Calculations on an As atom occupying a Sb lattice site in Cu5 Sb1 (C2/m, #12) (1 in 6) with PBEsol yield a D(E) averaged from about 0.4 eV below to about 0.4 eV above EF of 0.286 states/eV per atom.

With HSE06, we obtain for the neutral Ag vacancy (next to 12 Ag) in Ag7 Cu1 (Cmmm, #65) (32-atom cell) (remark: doubtful) a D(E) averaged from about 0.4 eV below to about 0.4 eV above EF of 0.217 states/eV per atom.

Calculations on a Hf atom occupying a W lattice site in Cr2 V1 W1 (P4/mmm, #123) (1 in 8) with r2SCAN (remark: doubtful: the average over energy may be far from the value at the Fermi level itself, and can even change the other way) yield a D(E) averaged from about 0.4 eV below to about 0.4 eV above EF of 0.687 states/eV per atom.

Calculations on Ga substituting for Si in Si4Sn3Ge (P-43m) (25% Ga) with r2SCAN yield a D(E) averaged from about 0.4 eV below to about 0.4 eV above EF of 0.315 states/eV per atom.

Calculations on a Ge atom occupying a Si lattice site in Cu1 Si1 Y1 (Pmmm, #47) (1 in 8) with SOGGA yield a D(E) averaged from about 0.4 eV below to about 0.4 eV above EF of 0.511 states/eV per atom.

With PBEsol, we obtain for an Os atom occupying a Fe lattice site in Co1 Fe1 Sc1 Si2 (I-4m2, #119) (1 in 5) a D(E) averaged from about 0.4 eV below to about 0.4 eV above EF of 0.617 states/eV per atom.

With HISS, we obtain for a neutral Zn vacancy (next to 8 La) in CaLa2Zn3 (P4/mmm) (24-atom cell) a D(E) averaged from about 0.4 eV below to about 0.4 eV above EF of 0.693 states/eV per atom.

Calculations on a neutral N interstitial in RhBi4 (C2/m) (30-atom cell) with optPBE-vdW yield a D(E) averaged from about 0.4 eV below to about 0.4 eV above EF of 0.519 states/eV per atom.

With r2SCAN, we obtain for Mo4RuRh7Co4 (Fmm2) a D(E) averaged from about 0.4 eV below to about 0.4 eV above EF of 0.921 states/eV per atom.

With rev-vdW-DF2, we obtain for a neutral Ga-on-Ir antisite in Zr3Ir2NiZn2Ga (Cm) (27-atom cell) a D(E) averaged from about 0.4 eV below to about 0.4 eV above EF of 0.579 states/eV per atom.

Calculations on Pt3 S2 Se8 Ta2 (C2/m, #12) with r2SCAN+D3(BJ) yield a D(E) averaged from about 0.4 eV below to about 0.4 eV above EF of 0.282 states/eV per atom.

Calculations on Cl1 Pd12 Se15 (Pm, #6) with revTPSS yield a D(E) averaged from about 0.4 eV below to about 0.4 eV above EF of 0.543 states/eV per atom.